Calculated properties

formula, system, functional, remark, E_seg at the most stable site vs. the same site type in bulk MoSi2 (negative if bound) [eV]
interstitial N at the (112)[1-10] symmetric tilt grain boundary in C11b MoSi2, areal solute density 1.22 atoms/nm², RPBE, not checked against measurements, -1.23